DFT results

We ran r²SCAN on Ag5TeSe4 (P-1) and found that its field gradient Vzz (Te) is -52.5 ×10²¹ V/m² and its field gradient's asymmetry (Te) is 0.11.

We ran r²SCAN on Mg3(BO3)2 (Pnnm) and found that its field gradient Vzz (B) is 2.92 ×10²¹ V/m², its field gradient's asymmetry (B) is 0.03, its quadrupole coupling size (B) is 2.87 MHz and its highest NQR line (B) is 1.43 MHz.